First-principles data

Compound & Symmetry & System & Method & Remark & Result \\
\hline
Rb$_4$Cu$_3$AuO$_8$ & Cm & - & SCAN0 & doubtful: it includes the strain energy of another functional's geometry & formation energy referenced to the Cmcm phases of RbCuO$_2$ and RbAuO$_2$ 5.494 meV/atom \\
Sc3Ru2PdIn3 & P-62m & (10-10) surface, 6.6 Å film & PBEsol & - & calculated bandgap 0.00 eV \\
Mg$_2$WPd$_9$ & P4/mmm & - & HISS & - & DOS within ~0.4 eV of E$_F$ 0.334 states/eV per atom \\
HfZrTi3N5 & I4mm & - & PBEsol & - & DOS within ~0.4 eV of E$_F$ 0.401 states/eV per atom; G$_H$ 181.0 GPa; VRH Young's modulus 446.9 GPa; stiffness matrix element C11 521.4 GPa; stiffness matrix element C12 211.8 GPa; stiffness matrix element C13 119.6 GPa \\
Bi$_2$InSe$_4$I & C2/m & neutral antisite In on the Bi sublattice, supercell size: 24 atoms, reference: pure elements & WC & doubtful: it includes the strain energy of another functional's geometry & formation energy E$_f$ 0.26 eV \\
CsLiI$_2$ & P4/nmm & - & rev-vdW-DF2 & - & stiffness matrix element C44 2.98 GPa \\
SnPb$_5$S$_3$Se$_3$ & Cm & - & PBEsol & - & enthalpy of formation -0.52 eV/atom \\
Sr$_2$BaCa$_3$N$_2$Sb$_2$ & Fmmm & - & LDA & - & enthalpy of formation -1.16 eV/atom \\
Sc$_2$AuGa$_3$(11-20) slab & P3m1 & t$_{film}$ = 10.8 Å & PBEsol & - & E$_{vac}$ − E$_F$ 4.34 eV \\
manganese monogermanide(10-10) slab & P6/mmm & t$_{film}$ = 15.9 Å & r2SCAN+rVV10 & - & DOS within ~0.2 eV of E$_F$ 0.397 states/eV per atom; spin polarization around the Fermi energy -7.58 %; highest spin magnetic moment among all atomic sites 3.161 μ_B \\
Fe2NiGa & I4/mmm & (100) surface, 6.9 Å film & PBEsol+DMFT & - & calculated bandgap 0.00 eV \\
TaNb3O8 & Immm & (001) surface, 7.0 Å film & r²SCAN & doubtful: the cell may not be fully relaxed & specific surface energy 1.13 J/m2 \\